Simulation summary

Within B3LYP-D4/C-PCM with 12 explicit outer waters, the aqueous species Al(C6H5O)(H2O)5²⁺ (octahedral, singlet, ligand bound by 1 phenolic O; ligand, in any protonation state: phenolate) is found to have a mean bond length from Al to the ligand's phenolic O of 1.830 Å, an Al–water bond distance (avg.) of 1.924 Å, a no. of H-bonds donated to outer H₂O of 8 and a hydrogen-bond number N_HB (donor: outer waters, acceptor: solute) of 1.